## orthorhombic AuPd8Si2 (Immm, orthorhombic)
r²SCAN results
calculated band gap: 0.00 eV

## orthorhombic AuV3N (Imma, orthorhombic)
r²SCAN results
resistivity times mean free path along worst axis: 44.5 ×10⁻¹⁶ Ω m²